Calculated properties

Q: What does DFT-LDA give for an SnS-type monolayer of Ge2STe (Ge and S above, Ge and Te below) (polar initial guess, then relaxed) (remark: not checked against measurements; another form is lower than the polar one)?
A: The unit-cell length along the armchair direction is 4.189 Å, the lattice constant along the zigzag (ZZ) axis is 3.932 Å, the geometric thickness (between the outermost planes of atomic centers) is 2.68 Å, the polar metal displacement (armchair direction) is 0.336 Å and the change in electrostatic potential from the vacuum below to the vacuum above is -0.098 V.

Task: estimate the r²SCAN+rVV10 result for a monolayer of PbTe isostructural with SnS (polar initial guess, then relaxed) (remark: not checked against measurements; it has no polar well).
Answer: unit-cell length along the armchair direction 4.607 Å, lattice constant along the zigzag (ZZ) axis 4.607 Å, geometric thickness (between the outermost planes of atomic centers) 3.28 Å and polar metal displacement (armchair direction) 0.002 Å